With MACE-MPA-0 (machine-learned potential), we obtain for L12-ordered CuPt3 an enthalpy of formation of -0.1 eV per atom. With PBE, we obtain for the AlB2N3 (010) surface [Cm, monoclinic] (7.9 Å film) a mean nearest-neighbour (NN) spacing of 1.532 Å, a film thickness measured between the outermost atomic centers of 6.816 Å and a shortest interatomic contact of 1.439 Å. When bulk Ga2O3 (α, corundum, R-3c) is measured, the band gap is 5.1 eV. With PBE0@PBE, we obtain for the (0001) surface of α-Ga2O3 [R-3c] (9.1 Å film) a calculated band gap Eg of 5.0 eV. Calculations on a cadmium substitutional on magnesium in Mg2Ag intermetallic [I4/mmm, tetragonal] (1 in 18) with PBEsol (remark: doubtful) yield an electronic DOS in a window of about ±0.4 eV centered on the Fermi energy of 0.221 states/eV per atom.